First-principles data

## CaScCu2Ge2 (P-3m1)
HSE06 hybrid DFT results
minimum optical phonon frequency ω_min at the Γ point (imaginary modes negative): 52.43 1/cm

## SnPb2SrO (P4/mmm), using the Ba2SrSnO cell parameters
vdW-DF-cx results
remark: without LO-TO splitting
highest-frequency Γ mode without LO–TO splitting: 209 1/cm